DFT results

r2SCAN+rVV10 run on bare RuAl(110), Cl atom (in Cl4Mo; bonded to Mo, and to Al and Ru of the surface) of reacted MoCl5 (split into Cl4Mo (on Al and Ru) and Cl (on Al and Ru)), coverage 1.00 per nm² (remark: other products may be lower) finished: interatomic distance between bonded Cl and Mo atoms = 2.53 Å, Cl(adsorbate)-Al(surface) bond distance = 2.52 Å, Cl(adsorbate)-Ru(surface) bond distance = 2.77 Å, height z (z = 0 at the top heavy atom of the adsorbate-free surface) = 2.3 Å
harmonic transition-state theory on RPBE//rev-vdW-DF2 run on reaction Ru(EtCp)2* → Ru(EtCp)* + (EtCp)* on Ru(0001) precovered with 1.3 (EtCp) per nm², 1.59 nm² cell (remark: DFT didn't follow the whole path; may be too fast, as any rise to the separated fragments isn't counted) finished: log₁₀ of the reaction probability per gas-surface collision at 300 °C, without blocking by the layer = -27.3
transition-state theory on RPBE//r2SCAN+rVV10 run on H-terminated Ge(001)-(2×1) under −3.0% in-plane strain, reaction H* + H* → H2(g) (recombinative desorption) at the two atoms of one dimer (Ge-H and Ge-H), 2.41 nm² cell (remark: r2SCAN+rVV10 missed its lab check on barriers) finished: base-10 logarithm of the barrier-crossing rate constant in s⁻¹ at 300 °C = -3.0, base-10 logarithm of the barrier-crossing rate constant in s⁻¹ at 400 °C = -0.5, base-10 logarithm of the barrier-crossing rate constant in s⁻¹ at 500 °C = 1.3
RPBE//rev-vdW-DF2 run on ruthenium monosilicide (Pm-3m), (111) face, outer planes as cut: Ru/Si/Ru/Si at depths of 0.0/0.8/1.7/2.5 Å (remark: not checked against measurements) finished: workfunction = 4.3 eV
ωB97M-V//ωB97X-D3(BJ) run on gas-phase dissociation SiH2(NMe2)⁻ → SiH(NMe2)⁻ + H (remark: not checked against measurements) finished: D(0 K) = 3.22 eV
ωB97M-V//ωB97X-D3(BJ) run on gaseous TaO(OH), name: hydroxooxotantalum (remark: spin-contaminated) finished: spin multiplicity of the ground state = 1
r2SCAN + Boltzmann transport with a constant mean free path run on WAl4 (Cm), r2SCAN structure, axes c < a < b (remark: this method missed its lab check; the mean Hall coefficient's sign depends on the scattering that is assumed; so anisotropic that a polycrystal's value can lie far from the mean) finished: ordinary Hall effect (OHE) coefficient averaged over orientations at 295 K (weak field, negative for electrons) = 4.41 ×10⁻¹⁰ m³/C
rev-vdW-DF2 run on hydroxylated (101) face of α-cristobalite SiO2 with 4.9 OH nm⁻² present as single silanols, band of the rock of SiH3 bonded to O (2 modes per cell) at the reacting site after the step Hf-O-H* + SiH3(NiPr2) → Hf-O-SiH3* + HNiPr2 (earlier: HfCl4 binds at O-H and loses Cl as HCl, then H2O replaces the grafted group's Cl with OH, releasing HCl (three times)), 1.6 nm² cell (remark: such values missed their lab check in r2SCAN+rVV10; the product may have lower forms) finished: harmonic vibrational frequency (intensity-weighted average) = 706 cm⁻¹
r2SCAN run on O vacancy near the interface of SiO2 on the ±c polar faces of 4H-SiC, 3.1 Å into the amorphous SiO2 from interface 1, the Si face, (0001), of 4H-SiC against SiO2, total charge 0, reaction: Si-Si + H2 → Si-H + H-Si (remark: one path at one site in one model; not checked against measurements) finished: activation energy of the forward reaction = 1.64 eV, energy of the transition state relative to the final state = 2.49 eV, reaction energy = -0.85 eV
r2SCAN-D4//PBE0-D3(BJ) run on gas-phase reaction Si(nBu)F3 → SiF3 + nBu finished: reaction enthalpy for bond cleavage at 298 K = 378.5 kJ/mol
rev-vdW-DF2 run on elementary step CHNH* → CNH* + H* over the silicon-terminated (021) facet of C49-phase TiSi2 (axis convention a < c < b) finished: transition-state C–H bond length for the bond being broken = 1.60 Å, abs(ν_imag) at the TS, rigid slab = 943 cm⁻¹, total net Bader charge of the adsorbed species in the TS geometry = -2.04 e, ΔE_ZPE‡ for the forward reaction = -0.17 eV
HSE06 run on SiO2 on Si(001) (model 2), O atom (bonded to 2 Si at 1.62 Å with an angle of 124°; 3.3 Å from the defect's centre; 5.0 Å into the amorphous SiO2 from the interface) at an O vacancy (charge 0; 5.2 Å into the amorphous SiO2 from the interface) in a stack (remark: one small model of the interface) finished: ground-state intrinsic atomic orbital charge q_IAO of O = -0.92 e
r2SCAN+rVV10 run on β-Si3N4(0001) with 6.0 NH2 and 6.0 NH per nm², C atom (in C8H10O2Ru; bonded to 3 C and Ru; one of 2 alike) of the adsorbed product of the step Ru(dmbd)(CO)3 → Ru(dmbd)(CO)2* + CO (dmbd = 2,3-dimethylbutadiene), coverage 0.67 per nm² (remark: the product may have lower forms) finished: length of the shortest carbon–carbon bond = 1.42 Å, maximum C–C bond length = 1.50 Å, interatomic distance between bonded C and Ru atoms = 2.20 Å, height z (z = 0 at the top heavy atom of the adsorbate-free surface) = 3.9 Å
ωB97M-V//r2SCAN+rVV10 run on Si(100)-(2×1), with one H on each dimer atom, reaction Si-H* + SiMe3(NMe2) → Si-SiMe3* + HNMe2 (SiMe3(NMe2) = (dimethylamino)trimethylsilane), 1.18 nm² cell (remark: r2SCAN+rVV10 missed its lab check on barriers) finished: reaction barrier from the adsorbed state = 1.31 eV, transition-state energy relative to the separated reactants = 0.78 eV
rev-vdW-DF2 run on Hf5Si3 (P63/mcm) finished: highest phonon wavenumber, LO-TO splitting not included = 371 cm⁻¹, ZPE = 0.035 eV/atom, molar vibrational entropy at 298 K (per mole of formula units) = 256.3 J/(mol K)
LDA run on monoclinic (P21/c) HfO2 with Mn on 6.25% of the cation sites and compensating vacancies on 3.12% of the O sites, stress-free, one quasi-random Hf30Mn2O62 cell (remark: not checked against measurements) finished: ⟨ε∞⟩ = 5.03
ωB97M-V/SMD//B3LYP-D4 run on first transition state in the aqueous cleavage of the Si-Si bond of Si(OSiH3)(SiH3)(OH)-SiH3 (a cluster model of silicon with oxygen) by OH⁻, 3 further explicit waters, etchant at 1 mol/L, associative path; at this point: Si-O forms and H transfer finished: Si–Si(leaving group) Wiberg bond index = 0.91, IAO charge on the central Si atom = 1.09 e, charge of the departing Si atom in the intrinsic atomic orbital basis = 0.32 e, Wiberg bond order of the Si–O bond being formed = 0.08
HSE06 run on boron nitride (F-43m), O–O defect pair (ON–ON), in its lowest form at each charge (remark: not checked against measurements) finished: defect relaxation volume for q = 0 = 4.0 Å³, minimum dE_f/dε over defect orientations for biaxial tensile strain in the (001) plane, charge state 0 = -248 meV/%, biaxial strain coefficient of the defect formation energy ((001) plane, tensile positive), highest value over all orientations, charge state 0 = 23 meV/%, strain derivative of the defect formation energy for uniaxial stress along [110] (tensile strain positive), charge state 0, minimum over defect orientations = -303 meV/%, strain derivative of the defect formation energy for uniaxial stress along [110] (tensile strain positive), charge state 0, maximum over defect orientations = 53 meV/%
HSE06 on r2SCAN geometries run on amorphous-phase Ga2O3, O atom (neighbours Ga at 1.88 Å (which has 3 O), Ga at 1.97 Å (5 O), Ga at 2.03 Å (4 O); 2.02 Å from the defect) at an O vacancy holding one H (charge 0; as H on metal; the missing O was bonded to 3 Ga; nearest metals Ga at 1.8 Å, Ga at 1.8 Å, Ga at 1.9 Å, Ga at 3.1 Å and Ga at 3.7 Å) (remark: not checked against measurements; a learned potential made the glass; this form is never the stable one in HSE06) finished: isotropic ¹⁷O hyperfine constant a_iso = -48.8 MHz, smallest-magnitude principal value of the ¹⁷O hyperfine tensor = -40.5 MHz, ¹⁷O hyperfine principal value (intermediate in magnitude) = -40.8 MHz, ¹⁷O hyperfine principal value (largest in magnitude) = -65.1 MHz
r2SCAN + T-matrix and Boltzmann transport run on cubic gallium antimonide, C atom occupying a Ga lattice site (CGa), charge +1, no free-carrier scattering, 1e20 defects/cm³ (remark: this method missed its lab check on dopants that give free carriers; the defect's scattering is probably a little low) finished: phonon thermal conductivity kph at 300 K for a Casimir length of 20 nm = 3.63 W/m-K, phonon thermal conductivity kph at 300 K for a Casimir length of 100 nm = 7.74 W/m-K, phonon thermal conductivity kph at 300 K for a Casimir length of 1000 nm = 16.1 W/m-K
LDA on r2SCAN+rVV10 geometries run on a free-standing (011) film of 8 cation layers cut from polar orthorhombic (Pca21) Hf0.5Zr0.5O2, polar axis c, Hf and Zr in alternate planes, 1×2 cell, with 3 × (F⁻ added on the positive face and O replaced by F on the negative face) per 75 Å² cell (remark: not checked against measurements) finished: energy of the parent bulk crystal relative to the bulk monoclinic (P21/c) phase = 43.3 meV per cation, vacuum level on the side the polarization points toward minus that on the opposite side = -0.03 eV
B2GP-PLYP-D3(BJ)//ωB97X-D3(BJ) run on dissociative electron ionisation of isolated Mo(SiH3)F5 (products: MoF5, SiH3⁺, 2 e⁻) (remark: not checked against measurements) finished: thermodynamic energy threshold E_thr at 0 K = 9.03 eV
rev-vdW-DF2 on r2SCAN+rVV10 geometries run on a-SiCN:H with 39 at.% H (modeled as Si36N22C28H54), reaction Si-CH3 + H2 → Si-H + CH4 of one molecule with one Si-CH3 bond, at one 1.87 Å bond picked as typical, with the attacked Si bonded to 2 N and 2 C, and the leaving C to 3 H and 1 Si at angles of 107°, 111° and 115° to the bond (remark: not checked against measurements; the glass is a bond-switching model) finished: energy of the pre-reaction complex relative to the gas-phase molecule and the bare glass = -0.08 eV
LAK run on Nb2Se (C2/m), r2SCAN structure, axes b < c < a finished: vF (Fermi-surface average) = 3.13 ×10⁵ m/s
rev-vdW-DF2//r2SCAN+rVV10 run on clean molybdenum (110) surface, inhibitor layer of diethyl sulfide (bound by Et2S → C2H5S* + C2H5*), 1.54 nm² cell (remark: r2SCAN+rVV10 missed its lab check on layers' densities and losses) finished: θ_sat, until sites run out or further molecules gain over 2.1 eV less than the first = 2.6 molecules per nm²
CCSD(T)//ωB97X-D3(BJ) run on gas-phase dissociative electron attachment e⁻ + Si(NH2)(NMe2) → Si(NMe2)⁻ + NH2 (remark: not checked against measurements; a ground state's spin is unsure) finished: thermodynamic energy threshold E_thr at 0 K = 4.05 eV
r2SCAN with half a core hole run on amorphous-phase InGaZnO4, O atom (neighbours Ga at 1.83 Å (which has 4 O), In at 2.11 Å (6 O), In at 2.18 Å (5 O)), defect-free, quenched sample 8, 1 eV broadening, energy scale calibrated to ZnO's measured peak (remark: not checked against measurements; a learned potential made the glass) finished: σ_peak (O K-edge absorption, 1st of 2 peaks) = 0.94 Mb, σ_abs at O K-edge peak 2 of 2 = 1.06 Mb
r2SCAN+rVV10 run on polar orthorhombic (Pca21) Hf0.5Zr0.5O2 with Y on 6.25% of the cation sites and F on 3.12% of the anion sites, stress-free, one quasi-random Hf15Zr15Y2O62F2 cell finished: ⟨ε^S⟩, static relative permittivity = 22.4, long-axis (a) static dielectric constant, strain-clamped = 19.6, εb at fixed strain (static) = 23.8, εc at fixed strain (static, polar axis) = 23.7
DLPNO-CCSD(T)/CBS//B3LYP-D4 plus ωB97M-V/SMD solvation with no outer waters and a literature proton hydration energy run on solution-phase equilibrium [VF5(OH)]⁻ ⇄ [VOF5]²⁻ + H⁺ (solvent: water) (remark: the same calculation in ωB97M-V/SMD missed its lab check; the method's mean absolute error on like measurements is 4.4 log units; a large T1 diagnostic) finished: acidity constant pK_a at 25 °C = -18.9
rev-vdW-DF2 run on CH2OH(ads) → CH2(ads) + OH(ads) on Cu(111) (remark: this method missed its lab check) finished: energy barrier for the surface reaction from the adsorbed initial state = 0.97 eV
r2SCAN+rVV10 run on WCl5/NiSi(010), clean surface, Pnma setting (b shortest), coverage 0.89 per nm², intact (remark: the thin slab distorts; the surface is metastable, as it has a lower form; at best metastable, as a reacted form is lower in r2SCAN+rVV10) finished: minimum W-Ni distance between adsorbate W and surface Ni = 3.08 Å, minimum W-Si distance between adsorbate W and surface Si = 2.53 Å, minimum Cl-Ni distance between adsorbate Cl and surface Ni = 2.26 Å, minimum Cl-Si distance between adsorbate Cl and surface Si = 2.22 Å, largest adsorption-induced change in W-Cl bond length = 0.388 Å
a collision-limit estimate on ωB97M(2)//PBE0-D3(BJ) run on gas-phase reaction ZrCl3 → ZrCl2 + Cl (remark: not checked against measurements; a ground state's spin is unsure) finished: upper limit of log10 k∞ (k∞ in s⁻¹) at 200 °C = -39.5, upper limit of log10 k∞ (k∞ in s⁻¹) at 300 °C = -29.7, upper limit of log10 k∞ (k∞ in s⁻¹) at 400 °C = -22.7